Computed values

Boltzmann equation in r²SCAN, with Zn's mass set to 9 predicts that chalcopyrite-type ZnGeP2 (temperature: 300, mass of: Zn, mass: 9.0) has a share of κ_lat due to interband phonon tunnelling at room temperature (r2SCAN, Boltzmann equation, mass substitution on one element) of 0.33 %, a 4-phonon to total scattering rate ratio τ_4ph⁻¹/τ_tot⁻¹ for heat-carrying modes with one element's mass rescaled (phonon BTE, r2SCAN, 300 K) of 5.9 %, a mean free path above which phonons carry half of the heat at room temperature (Boltzmann transport equation, r²SCAN, altered mass for one element) of 463.7 nm, an a-axis lattice thermal conductivity κ_lat at room temperature with mass substitution on one element (r2SCAN, phonon BTE) of 50.53 W/(m·K), a r2SCAN lattice thermal conductivity κ_lat in the b direction at room temperature from the Boltzmann transport equation with one element's mass altered of 50.53 W/(m·K) and a κL along c at room temperature (r2SCAN BTE, mass of one atomic species changed) of 50.92 W/(m·K).
Boltzmann equation in r²SCAN, with Tl's mass set to 39.1 gives Mg3Pb2Sr2Tl2Ge4S16 (space group I-42d) (temperature: 300, mass of: Tl, mass: 39.1) a share of κ_lat due to interband phonon tunnelling at room temperature (r2SCAN, Boltzmann equation, mass substitution on one element) of 52.38 %, a 4-phonon to total scattering rate ratio τ_4ph⁻¹/τ_tot⁻¹ for heat-carrying modes with one element's mass rescaled (phonon BTE, r2SCAN, 300 K) of 17.3 %, a mean free path above which phonons carry half of the heat at room temperature (Boltzmann transport equation, r²SCAN, altered mass for one element) of 30.9 nm, an a-axis lattice thermal conductivity κ_lat at room temperature with mass substitution on one element (r2SCAN, phonon BTE) of 0.55 W/(m·K), a r2SCAN lattice thermal conductivity κ_lat in the b direction at room temperature from the Boltzmann transport equation with one element's mass altered of 0.55 W/(m·K) and a κL along c at room temperature (r2SCAN BTE, mass of one atomic species changed) of 0.50 W/(m·K).